Task: estimate the MACE-MPA-0 (machine-learned potential) result for Ti2N2O [Cmc21, No. 36].
Answer: volume 16.9 Å3/atom

Task: estimate the GGA-PBEsol result for RuCoNbTi [Imma, No. 74].
Answer: theoretical electronic band gap 0.00 eV

Task: estimate the SevenNet-l3i5 (machine-learned potential) result for the (100) surface of NiCu2 [C2/m] (7.6 Å film).
Answer: specific surface energy 1.94 J/m2

Q: What does r²SCAN give for a neutral Al-on-As antisite in AlBNAs [Cm] (under -1.5% of biaxial strain in the (10-10) plane (on the ordered crystal's own axes), 36-atom cell, from the pure elements) (remark: doubtful: it includes the strain energy of another functional's geometry)?
A: The formation energy is 2.84 eV.